In the lab, NaAlO2 (Pna21) shows a formation enthalpy of -1133.1 kJ/mol (298 K). At the PBEsol level, alpha-NaAlO2 [R-3m] shows a formation enthalpy of -2.61 eV atom⁻¹. At the PBEsol level, Ba2AuAs [R3m] shows a formation enthalpy of -0.83 eV atom⁻¹. According to r²SCAN, Na₂CaPbBr₆ [R3, no. 146] has a formation enthalpy of -1.83 eV atom⁻¹. According to r²SCAN, PtCu₂Al [P4/mmm, no. 123] has a formation enthalpy of -0.51 eV atom⁻¹. At the PET-MAD-S 1.6 (machine-learned potential) level, Ti₂MoB₂ [P4/mbm, no. 127] shows a formation enthalpy of -0.78 eV atom⁻¹. At the WC level, TiNb₂Si₆ [C222, no. 21] (remark: doubtful: it includes the strain energy of another functional's geometry) shows a formation enthalpy of -0.63 eV atom⁻¹. At the PBEsol level, Fr4ZnSb2 [R-3m] shows a formation enthalpy of -0.37 eV atom⁻¹. According to WC, Cs2SeN2 [R-3m] has a formation enthalpy of -0.65 eV atom⁻¹. At the rMS-RPBEl level, CaLaPd [I4mm, no. 107] shows a formation enthalpy of -0.45 eV atom⁻¹. According to PBEsol, HfZr₂Ti₆CN₂ [Cm, no. 8] has a formation enthalpy of -0.90 eV atom⁻¹. According to r²SCAN, SrCaAg2P2 [P-3m1] has a formation enthalpy of -0.87 eV atom⁻¹. According to SevenNet-0 (machine-learned potential), SnInSeS [R3m, no. 160] has a formation enthalpy of -0.39 eV atom⁻¹. At the TM level, TiWMoSi₆ [Fmm2, no. 42] shows a formation enthalpy of -0.61 eV atom⁻¹. According to HSE06, YScF₆ [Fm3̄m, no. 225] has a formation enthalpy of -4.27 eV atom⁻¹. At the SOGGA level, SnPbGe₁₀ [Cm, no. 8] shows a formation enthalpy of 0.10 eV atom⁻¹. According to HSE06, Mg₅CdO₆ [P3̄m1, no. 164] (remark: doubtful: it includes the strain energy of another functional's geometry) has a formation enthalpy of -2.47 eV atom⁻¹. According to WC, LaCoGe₃ [I4mm, no. 107] (remark: doubtful: it includes the strain energy of another functional's geometry) has a formation enthalpy of -0.67 eV atom⁻¹. According to LDA, K₂LiP [R3m, no. 160] has a formation enthalpy of -0.39 eV atom⁻¹. According to PBEsol, LuSc₃Zn₂In₂ [I4mm, no. 107] has a formation enthalpy of -0.44 eV atom⁻¹. At the r²SCAN level, Na2MgZnB2N4 [C222] shows a formation enthalpy of -0.62 eV atom⁻¹. According to r²SCAN, AuPd₃In₂ [Amm2, no. 38] has a formation enthalpy of -0.48 eV atom⁻¹. At the LDA level, Sc₄SnC₂Se [P6̄m2, no. 187] shows a formation enthalpy of -1.00 eV atom⁻¹. At the r²SCAN level, LaY₂In [Pmm2, no. 25] shows a formation enthalpy of -0.29 eV atom⁻¹. At the r2SCAN+D3(BJ) level, Zr₃MoW₂Si₃ [Amm2, no. 38] shows a formation enthalpy of -0.63 eV atom⁻¹.